DFT results

Compound & Functional & Distance to the nearest Al atom (at the step's foot) [Å] & Magnitude of its Hirshfeld spin moment (at the step's foot) [μB] \\
\hline
a single Mg adatom at a close-packed step of Al(100) & r2SCAN+rVV10 & 2.85 & 0.00 \\